First-principles data

compound  case  method  remark  result
gaseous SF6  name: sulfur hexafluoride  PBE0-D3(BJ)//ωB97X-D3(BJ)  not checked against measurements  vertical ionization potential 14.90 eV; adiabatic IP (cation fragments into a weakly bound complex) 13.83 eV; vertical electron detachment energy of the anion 3.73 eV
wurtzite ZnO with Mg on 25% of the cation sites, with the dopants confined to every second basal plane  stress-free, Zn36Mg12O48 cell  LDA  not checked against measurements  kt^2 10.7 %